According to RPBE//r2SCAN+rVV10, the reaction CaCl2* → Ca vacancy + CaCl2(g) at a top Ca atom (originally bonded to 7 F) on CaF$_{2}$(111) surface (1.52 nm² surface cell) (remark: not checked against measurements) has an energy cost of releasing the etch product from the surface into the gas phase of 4.31 eV. At the RPBE//r2SCAN+rVV10 level, the reaction Al(THF)* + 3 F* → Al vacancy + AlF3(THF)(g) at a top Al atom (originally bonded to 5 F) on (01$\bar{1}$2) surface of α-AlF$_{3}$ at its pentacoordinate site (1.92 nm² surface cell) (remark: not checked against measurements) shows an energy cost of releasing the etch product from the surface into the gas phase of 2.71 eV. According to RPBE//r2SCAN+rVV10, the reaction Al(C2H5)* + 2 F* → Al vacancy + AlF2(C2H5)(g) at a top Al atom (originally bonded to 2 O and 2 F) on amorphous Al$_{2}$O$_{3}$ surface with an F coverage of 7.2 nm⁻² (1.11 nm² surface cell) (remark: not checked against measurements; one patch of a glass that a learned potential made; the surface is metastable, as it has a lower form) has an energy cost of releasing the etch product from the surface into the gas phase of 1.44 eV. According to r2SCAN+rVV10, the reaction La(OCH3)2* + F* → La vacancy + LaF(OCH3)2(g) at a top La atom (originally bonded to 9 F) on LaF$_{3}$(0001) surface (1.33 nm² surface cell) (remark: not checked against measurements) has an energy cost of releasing the etch product from the surface into the gas phase of 6.52 eV. According to ωB97M-V//r2SCAN+rVV10, the reaction Ti(acac)3* + F* → Ti vacancy + TiF(acac)3(g) at a top Ti atom (originally bonded to 4 O and 2 F) on fluorinated anatase TiO$_{2}$(101) carrying 10.3 F/nm² (1.16 nm² surface cell) (remark: not checked against measurements; a state may be metastable; crowded by its periodic images) has an energy cost of releasing the etch product from the surface into the gas phase of 3.62 eV. According to rev-vdW-DF2//r2SCAN+rVV10, the reaction Hf(C2H5)3* + F* → Hf vacancy + HfF(C2H5)3(g) at a top Hf atom (originally bonded to 6 F) on HfF$_{4}$(100) surface (1.52 nm² surface cell) (remark: not checked against measurements) has an energy cost of releasing the etch product from the surface into the gas phase of 1.99 eV. According to RPBE//r2SCAN+rVV10, the reaction Zn(OH)2* → Zn vacancy + Zn(OH)2(g) at a top Zn atom (originally bonded to 4 F and 1 O) on fluorinated wurtzite ZnO (10$\bar{1}$0) surface with an F coverage of 11.9 nm⁻² (1.34 nm² surface cell) (remark: not checked against measurements; the surface is metastable, as it has a lower form) has an energy cost of releasing the etch product from the surface into the gas phase of 1.72 eV. According to r2SCAN+rVV10, the reaction Ga(hfac)* + 2 F* → GaF2(hfac)(g) at the added Ga atom (originally bonded to 6 F) on GaF3(01-12) with one added GaF3 unit (2.01 nm² cell) (remark: not checked against measurements) has an energy cost of releasing the etch product from the surface into the gas phase of 2.69 eV.